clean W(110) surface, reaction MoO2(acac)2 → C10H13MoO6* + H* (by C-H scission; MoO2(acac)2 = bis(acetylacetonato)dioxomolybdenum) at a full inhibitor layer of butanethiol (bound by BuSH → C4H9S* + ½ H2; 6.1 per nm²), 1.48 nm² cell; optB88-vdW//r2SCAN+rVV10 (remark: not checked against measurements; from a constrained structure, not a true saddle); transition-state energy (relative to the separated reactants): 5.65 eV; activation barrier (from the adsorbed state): 6.54 eV; shift of the transition-state energy by the inhibitor (inhibited less uninhibited surface, each at its best site): 10.83 eV
bare Mo(110), reaction [C4H9S]* + MoO2Cl2 → Cl* + [C4H9S]MoO2Cl* at a full inhibitor layer of butanethiol (bound by BuSH → C4H9S* + ½ H2; 5.9 per nm²), less one molecule per cell,, 1.54 nm² cell; r2SCAN+rVV10 (remark: not checked against measurements; the top may be a constrained point on the way into the layer; the top of the way in, as none of the reaction's own was located); transition-state energy (relative to the separated reactants): -0.23 eV
hydroxylated monoclinic HfO2(-111), with 2.3 terminal OH and 2.3 bridging OH per nm², reaction O-H* + MoO2Cl2 → O-MoO2Cl* + HCl at a full inhibitor layer of butanethiol (bound by BuSH + OH* → C4H9S* + H2O; 3.8 per nm²), 1.31 nm² cell; HSE06-D3(BJ)//r2SCAN+rVV10 (remark: not checked against measurements; from a constrained structure, not a true saddle; the inhibitors move aside, over an unknown barrier; the products lie above the transition state); transition-state energy (relative to the separated reactants): 0.02 eV; shift of the transition-state energy by the inhibitor (inhibited less uninhibited surface, each at its best site): 2.01 eV
clean Ru(0001) surface, reaction [C4H9Si]H* + Hf(NMe2)4 → [C4H9Si]Hf(NMe2)3* + HNMe2 (Hf(NMe2)4 = tetrakis(dimethylamido)hafnium) at a full inhibitor layer of butylsilane (bound by SiH3(nBu) → SiC4H10* + H2; 6.3 per nm²), less one molecule per cell,, 1.57 nm² cell; r2SCAN+rVV10 (remark: not checked against measurements; from a constrained structure, not a true saddle; the reference layer relaxed to a lower form); transition-state energy (relative to the separated reactants): 7.30 eV; activation barrier (from the adsorbed state): 7.92 eV
amorphous Al₂O₃ with 7.2 OH/nm², reaction O-H* + InCp → O-In* + CpH (InCp = (cyclopentadienyl)indium) at a full inhibitor layer of aniline (bound by aniline + OH* → C6H6N* + H2O; 4.5 per nm²), 1.11 nm² cell; r2SCAN+rVV10 (remark: not checked against measurements; one patch of a glass that a learned potential made; the slab has a lower form); transition-state energy (relative to the separated reactants): 1.65 eV; activation barrier (from the adsorbed state): 2.00 eV; shift of the transition-state energy by the inhibitor (inhibited less uninhibited surface, each at its best site): 1.79 eV; reaction energy (from the separated reactants to the adsorbed products): 0.16 eV; reaction energy (from the separated reactants to the separated products): 0.46 eV
clean Cu(111) surface, reaction [C6H5S]* + HfCl4 → Cl* + [C6H5S]HfCl3 at a full inhibitor layer of benzenethiol (bound by PhSH → C6H5S* + ½ H2; 5.4 per nm²), 1.48 nm² cell; rev-vdW-DF2//r2SCAN+rVV10 (remark: not checked against measurements; from a constrained structure, not a true saddle; the top may be a constrained point on the way into the layer); transition-state energy (relative to the separated reactants): 0.93 eV
bare TiN(100), reaction Ru(EtCp)(NC4H4) → Ru(EtCp)* + NC4H4* (Ru(EtCp)(NC4H4) = (ethylcyclopentadienyl)(pyrrolyl)ruthenium) at a full inhibitor layer of butanethiol (bound by BuSH → C4H9S* + ½ H2; 5.6 per nm²), less one molecule per cell,, 1.78 nm² cell; r2SCAN+rVV10 (remark: not checked against measurements; from a constrained structure, not a true saddle; the reference layer relaxed to a lower form); transition-state energy (relative to the separated reactants): 4.03 eV; activation barrier (from the adsorbed state): 4.59 eV; shift of the transition-state energy by the inhibitor (inhibited less uninhibited surface, each at its best site): 4.57 eV
amorphous SiO₂ with 4.1 OH/nm², reaction O-H* + HfCl4 → O-HfCl3* + HCl at a full inhibitor layer of benzoic acid (bound by PhCOOH + OH* → C7H5O2* + H2O; 3.4 per nm²), 1.45 nm² cell; rev-vdW-DF2//r2SCAN+rVV10 (remark: not checked against measurements; one patch of a glass that a learned potential made; the slab has a lower form); transition-state energy (relative to the separated reactants): 1.12 eV; activation barrier (from the adsorbed state): 1.89 eV; shift of the transition-state energy by the inhibitor (inhibited less uninhibited surface, each at its best site): 1.58 eV; reaction energy (from the separated reactants to the adsorbed products): 1.08 eV; reaction energy (from the separated reactants to the separated products): 0.60 eV